formula	space group	functional	remark	result
K₂NaOBr	P4/mmm, #123	GAM	-	stiffness matrix element C33 55.27 GPa; stiffness matrix element C44 14.03 GPa; Poisson's ratio (Hill) 0.224; polycrystalline longitudinal sound velocity 4.161 km/s; polycrystalline shear wave velocity 2.481 km/s; elastic-constant Debye temperature TD 273.8 K
ZrTi₂Ru₃	P4/mmm, #123	GGA-PBEsol	-	stiffness matrix element C33 393.9 GPa; stiffness matrix element C44 79.08 GPa; direction-averaged Drude plasma frequency 4.651 eV; ħω_p,ab 4.775 eV; bare c-axis plasma frequency ωp,c 4.391 eV; ρ × λ (directional average) 15.73 10⁻¹⁶ Ω m²
Hf₄NiAl	I422, #97	GGA-PBEsol	-	stiffness matrix element C33 160.8 GPa; stiffness matrix element C44 19.06 GPa; direction-averaged Drude plasma frequency 2.355 eV; ħω_p,ab 1.962 eV; bare c-axis plasma frequency ωp,c 2.990 eV; ρ × λ (directional average) 17.14 10⁻¹⁶ Ω m²
Hf₃TiSe₅Te₃	P3m1, #156	rVV10	-	stiffness matrix element C33 43.39 GPa; stiffness matrix element C44 11.74 GPa; Poisson's ratio (Hill) 0.239
TaW2Mo2	I4/mmm	GGA-PBEsol	-	stiffness matrix element C33 478.3 GPa; stiffness matrix element C44 117.2 GPa; direction-averaged Drude plasma frequency 6.347 eV; ħω_p,ab 6.499 eV; bare c-axis plasma frequency ωp,c 6.031 eV; ρ × λ (directional average) 11.01 10⁻¹⁶ Ω m²
Zr4Cr	R-3m	HSE	-	stiffness matrix element C33 208.5 GPa; stiffness matrix element C44 49.97 GPa; Poisson's ratio (Hill) 0.306; polycrystalline longitudinal sound velocity 5.087 km/s; polycrystalline shear wave velocity 2.690 km/s; elastic-constant Debye temperature TD 327.0 K
Ca3Ag2	P-3m1	GGA-PBEsol	-	stiffness matrix element C33 48.78 GPa; stiffness matrix element C44 15.00 GPa; direction-averaged Drude plasma frequency 3.841 eV; ħω_p,ab 3.712 eV; bare c-axis plasma frequency ωp,c 4.086 eV; ρ × λ (directional average) 15.86 10⁻¹⁶ Ω m²
K₂ZnSnTe₄	I4̄2m, #121	GGA-PBEsol	-	stiffness matrix element C33 51.99 GPa; stiffness matrix element C44 9.13 GPa; maximum zone-centre phonon frequency ω_max of the modelled cell 196.5 cm-1; Poisson's ratio (Hill) 0.260; polycrystalline longitudinal sound velocity 2.647 km/s; polycrystalline shear wave velocity 1.508 km/s
ZnCd₃At₈	P3̄m1, #164	rVV10	-	stiffness matrix element C33 27.63 GPa; stiffness matrix element C44 4.56 GPa; maximum zone-centre phonon frequency ω_max of the modelled cell 118.4 cm-1; mixing enthalpy with respect to P3̄m1 CdAt₂ and P3̄m1 ZnAt₂ 3.925 meV per atom; Poisson's ratio (Hill) 0.338
MoIr4Al5	P4/mmm	GGA-PBEsol	-	stiffness matrix element C33 327.5 GPa; stiffness matrix element C44 142.9 GPa; Poisson's ratio (Hill) 0.296; polycrystalline longitudinal sound velocity 5.554 km/s; polycrystalline shear wave velocity 2.989 km/s; elastic-constant Debye temperature TD 415.8 K
Ca2IrPt3	R-3m	HSE	-	stiffness matrix element C33 291.6 GPa; stiffness matrix element C44 71.32 GPa; Poisson's ratio (Hill) 0.286; polycrystalline longitudinal sound velocity 4.462 km/s; polycrystalline shear wave velocity 2.441 km/s; elastic-constant Debye temperature TD 307.1 K
Y₃AuAl₃Si₂	P6̄2m, #189	HSE	-	stiffness matrix element C33 186.0 GPa; stiffness matrix element C44 83.14 GPa; Poisson's ratio (Hill) 0.253; polycrystalline longitudinal sound velocity 5.441 km/s; polycrystalline shear wave velocity 3.128 km/s; elastic-constant Debye temperature TD 382.9 K
LaZn2Al2	P4/mmm	HSE	-	stiffness matrix element C33 136.5 GPa; stiffness matrix element C44 78.43 GPa; Poisson's ratio (Hill) 0.179; polycrystalline longitudinal sound velocity 5.460 km/s; polycrystalline shear wave velocity 3.413 km/s; elastic-constant Debye temperature TD 411.8 K
MoNbCu₃Al₃	P4mm, #99	GGA-PBEsol	-	stiffness matrix element C33 209.2 GPa; stiffness matrix element C44 86.94 GPa; Poisson's ratio (Hill) 0.310; polycrystalline longitudinal sound velocity 5.953 km/s; polycrystalline shear wave velocity 3.122 km/s; elastic-constant Debye temperature TD 430.5 K
Ti₄In₃	P6/mmm, #191	GGA-PBEsol	-	stiffness matrix element C33 211.6 GPa; stiffness matrix element C44 72.86 GPa; Poisson's ratio (Hill) 0.222; polycrystalline longitudinal sound velocity 5.494 km/s; polycrystalline shear wave velocity 3.284 km/s; elastic-constant Debye temperature TD 408.8 K
Cs₃Li₃P₂	R3̄m, #166	LDA	-	stiffness matrix element C33 29.64 GPa; stiffness matrix element C44 9.47 GPa; Poisson's ratio (Hill) 0.354; polycrystalline longitudinal sound velocity 2.860 km/s; polycrystalline shear wave velocity 1.361 km/s; elastic-constant Debye temperature TD 148.2 K
TaMo₆	R3̄m, #166	GGA-PBEsol	-	stiffness matrix element C33 411.0 GPa; stiffness matrix element C44 140.9 GPa; Poisson's ratio (Hill) 0.302; polycrystalline longitudinal sound velocity 6.161 km/s; polycrystalline shear wave velocity 3.283 km/s; elastic-constant Debye temperature TD 437.0 K
Ga₃AlP₂Sb₂	P3m1, #156	GGA-PBEsol	-	stiffness matrix element C33 140.8 GPa; stiffness matrix element C44 29.27 GPa; Poisson's ratio (Hill) 0.270; HV (empirical estimate) 5.292 GPa; polycrystalline longitudinal sound velocity 4.891 km/s; polycrystalline shear wave velocity 2.746 km/s
RhCu2Zn4	I4/mmm	GGA-PBEsol	-	stiffness matrix element C33 172.2 GPa; stiffness matrix element C44 86.91 GPa; Poisson's ratio (Hill) 0.303; polycrystalline longitudinal sound velocity 5.078 km/s; polycrystalline shear wave velocity 2.697 km/s; elastic-constant Debye temperature TD 372.2 K
LaFeGa₅	P4/mmm, #123	HSE03	not the ground state; doubtful	stiffness matrix element C33 155.2 GPa; stiffness matrix element C44 57.37 GPa; Poisson's ratio (Hill) 0.230; polycrystalline longitudinal sound velocity 4.822 km/s; polycrystalline shear wave velocity 2.857 km/s; elastic-constant Debye temperature TD 355.4 K
Rh₂InSn	P4/mmm, #123	HSE	-	stiffness matrix element C33 219.3 GPa; stiffness matrix element C44 52.99 GPa; Poisson's ratio (Hill) 0.364; polycrystalline longitudinal sound velocity 4.664 km/s; polycrystalline shear wave velocity 2.158 km/s; elastic-constant Debye temperature TD 284.4 K
ZrTaSnSe₆	P3m1, #156	rVV10	-	stiffness matrix element C33 44.45 GPa; stiffness matrix element C44 10.53 GPa; Poisson's ratio (Hill) 0.258
YZrAl	P4/nmm	GGA-PBEsol	-	stiffness matrix element C33 103.0 GPa; stiffness matrix element C44 26.34 GPa; direction-averaged Drude plasma frequency 2.822 eV; ħω_p,ab 2.906 eV; bare c-axis plasma frequency ωp,c 2.646 eV; ρ × λ (directional average) 17.73 10⁻¹⁶ Ω m²
Cs₃ClBr₂	P3̄m1, #164	LDA	-	stiffness matrix element C33 24.28 GPa; stiffness matrix element C44 15.52 GPa; Poisson's ratio (Hill) 0.326; polycrystalline longitudinal sound velocity 2.749 km/s; polycrystalline shear wave velocity 1.396 km/s; elastic-constant Debye temperature TD 134.9 K